Task: estimate the result of a mean-field microkinetic model on optB88-vdW//rev-vdW-DF2 (worse than guessing on published processes) for thermal ALD of TiN on N/Ti-terminated TiN(100) from Ti(CH3)Cl3, then (CH3)3CNH2 (doses: 10 Pa for 2 s then 100 Pa for 10 s, with 5 s purges) (remark: this model missed its lab check; the model lacks some of a nitride's states, so a lack of growth may be false; growth from the precursor alone may be false; the model has no sink for the precursor's carbon, so any that stays limits growth; no growth of TiN, with solid C favoured; that may be false, as this functional puts deposition too far uphill).
Answer: net N gain per ALD cycle at a substrate temperature of 200 °C 0.00 atoms/nm², net Ti gain per ALD cycle at a substrate temperature of 200 °C 0.00 atoms/nm², net N gain per ALD cycle at a substrate temperature of 300 °C 0.00 atoms/nm² and net Ti gain per ALD cycle at a substrate temperature of 300 °C 0.00 atoms/nm²